compound  symmetry  system  method  remark  result
β-Si3N4(0001) with surface densities of 6.0 nm⁻² for OH and 6.0 nm⁻² for NH  -  ordered monolayer of the silanetriol C11H26O4Si (O-H* + R-Si(OH)3 → O-Si(OH)2R* + H2O, R = 11-hydroxyundecyl)  r2SCAN+rVV10 on rev-vdW-DF2 geometries  this kind of calculation missed its lab check; the silanes aren't cross-linked  grafting density σ with the lower energy per molecule (tested at 2 and 4) 2.00 molecules/nm²
lithium tin sulfide LiSnS2  R-3m  cell and coordinates from the r²SCAN meta-GGA  r2SCAN + spin-orbit coupling  the lattice has imaginary phonons at 295 K in one or more functionals  G/A (ballistic) across (0001) 0.347 ×10¹⁵ S/m²; G/A (ballistic) across (10-10) 0.386 ×10¹⁵ S/m²; G/A (ballistic) across (11-20) 0.385 ×10¹⁵ S/m²; G/A (ballistic) across (10-11) 0.380 ×10¹⁵ S/m²
gas-phase dissociation FeCp(SiH3)(CO)⁻ → FeCp(SiH3)⁻ + CO  -  -  ωB97M-V//ωB97X-D3(BJ)  not checked against measurements; far from the other functionals  fragmentation energy at 0 K 1.00 eV
w-AlN  -  substitutional Fe on the Al site, q = -1, S = 4/2, n_def = 1×10²⁰ cm⁻³, without phonon–carrier scattering, orientational average  r2SCAN + T-matrix and Boltzmann transport  this method missed its lab check on dopants that give free carriers; the defect's scattering is probably a little low; leaves out scattering by the defect's spin or reorientation  phononic thermal conductivity kph at 200 K 230 W/(m K); phononic thermal conductivity kph at 400 K 119 W/(m K); phononic thermal conductivity kph at 600 K 83.3 W/(m K)
single Al-for-Ni substitution (site depth 3.8 Å) in Ni-terminated δ-Ni2Si(100)  -  indexed with b < a < c, Al off-site after relaxation  rev-vdW-DF2  a host atom moved far off its site  height of Al relative to the top atomic plane of the clean surface -1.75 Å; Al displacement from the ideal lattice site 2.06 Å; distance between Al and the closest Ni atom 2.33 Å; distance between Al and the closest Si atom 2.48 Å; Bader effective charge of Al 1.90 e; maximum host-atom displacement Δr_max 1.35 Å
InGaZnO4 (amorphous)  -  O atom (bonded to 2 In and 1 Ga; 3.68 Å from the defect) at interstitial H (charge +1; as a hydroxyl; nearest metals Zn at 2.4 Å, In at 2.7 Å, In at 2.9 Å, Zn at 2.9 Å and In at 2.9 Å)  HSE06 on r2SCAN geometries  such values missed their lab check; a learned potential made the glass; includes a lasting rearrangement of the glass  ¹⁷O quadrupole coupling C_Q (eQV_zz/h) 5.24 MHz
Cu (111), bare  -  reaction SiMe3(OMe) → SiMe3* + OMe* (SiMe3(OMe) = methoxytrimethylsilane), simulation cell cross-section 0.88 nm²  optB88-vdW//r2SCAN+rVV10  r2SCAN+rVV10 missed its lab check on barriers  activation barrier from the adsorbed state 1.48 eV; transition-state energy relative to the separated reactants 0.88 eV
amorphous SiO2 with 4.1 OH per nm²  -  bis(2,4-dimethylpentadienyl)ruthenium adsorbed on a full inhibitor layer of acetic acid (bound by AcOH + OH* → C2H3O2* + H2O; 3.4 per nm²), less one molecule per cell,, 1.45 nm² cell  transition-state theory on optB88-vdW//r2SCAN+rVV10  not checked against measurements; one patch of a glass that a learned potential made; the slab has a lower form; with estimated vibrations  kB T² d ln k_des/dT for molecular desorption at 250 °C 0.95 eV; log10 of the rate constant for non-dissociative desorption in s⁻¹ at 150 °C 7.6; log10 of the rate constant for non-dissociative desorption in s⁻¹ at 250 °C 9.8; log10 of the rate constant for non-dissociative desorption in s⁻¹ at 350 °C 11.2
monoclinic HfO2  P21/c  Si on Hf's site next to interstitial N, charge +2, C1 symmetry, atom: the defect's N, with 2 O and 1 Si as neighbours  r²SCAN  -  largest principal self-force constant with all other atoms frozen 63.8 eV/Å²; intermediate principal value of the onsite force-constant tensor Φii (all other atoms clamped) 47.6 eV/Å²; lowest eigenvalue of the single-atom Hessian (all other atoms frozen) 5.73 eV/Å²
the reaction CH3CCH2* → CH3* + CH2C* on N/Ti-terminated TiN(100)  -  -  r2SCAN+rVV10//rev-vdW-DF2  the same calculation in rev-vdW-DF2 missed its lab check  activation barrier relative to the adsorbed reactant 1.46 eV
aqueous cleavage of the Ge-Si bond of Ge(OSiH3)2(SiH3)-SiH3 (a cluster model of SiGe under its native oxide) by water  -  adduct-free direct route in pure H₂O, 3 explicit waters in addition to the reactants  r2SCAN-D4/SMD//B3LYP-D4  this method missed its lab check; in ωB97M-V/SMD it lies below a neighboring minimum, so is no barrier from that side  ΔG‡ of TS2 (2 H transfers) measured from the separated reactants at 25 °C 132.2 kJ mol⁻¹
tungstenite (WS2)  P63/mmc  S vacancy defect paired with a W vacancy defect, 2H polytype, at the measured lattice, charge 0, atom: W with 5 S at 2.28 to 2.42 Å, 2.3 Å from the defect  r2SCAN ΔSCF  such values missed their lab check, which had only other elements  initial-state term of ΔEB(W 4f) (defective minus perfect crystal) 0.24 eV
aqueous cleavage of the B-N bond of B(OH)2-NHB(NH2)2 (a cluster model of boron nitride) by acid hydrolysis with H3O⁺  -  3 extra explicit H2O, [etchant] = 1 M, associative pathway  ωB97M-V/C-PCM//B3LYP-D4  this method missed its lab check  free energy of the pre-reaction complex with respect to the isolated reactants at 25 °C -12.3 kJ mol⁻¹; Gibbs free energy of the first transition state (B-O bond formation) relative to the separated reactants at 25 °C 29.3 kJ mol⁻¹; relative Gibbs energy of intermediate 1 (adduct, 25 °C, separated reactants = 0) 19.0 kJ mol⁻¹; ΔG of TS2 vs. separated reactants (H transfer, 25 °C) 29.6 kJ mol⁻¹; free energy of intermediate 2 (an adduct) with respect to the isolated reactants at 25 °C 17.2 kJ mol⁻¹; Gibbs free energy of the product complex relative to the separated reactants at 25 °C -33.0 kJ mol⁻¹
boron outdiffusion at the molybdenum (110) surface  -  B areal density 1.8 nm⁻², from the energetically preferred site 2.15–4.3 Å below the surface to that in the top 2.15 Å  r2SCAN+rVV10 + harmonic transition-state theory on rescaled rev-vdW-DF2 geometries and vibrations  not checked against measurements  log10 of the rate coefficient in 1/s at 200 °C 2.6; log10 of the rate coefficient in 1/s at 300 °C 4.5; log10 of the rate coefficient in 1/s at 400 °C 5.9
elementary step SiH3SiH2SiH2* + * → SiH2SiH2* + SiH3* on Si-terminated TaSi2(10-12)  -  -  optB88-vdW//rev-vdW-DF2  the same calculation in rev-vdW-DF2 missed its lab check  activation barrier relative to the adsorbed reactant 0.44 eV
intermediate in the aqueous cleavage of the Si-Si bond of Si(SiH3)(CH3)(OH)-SiH3 (a cluster model of silicon with carbon) by water  -  3 further explicit waters, in pure water, direct path with no adduct; at this point: with the bond broken and a new group on the center  B3LYP-D4/C-PCM  -  d(Si–Si) for the bond to the leaving group 4.168 Å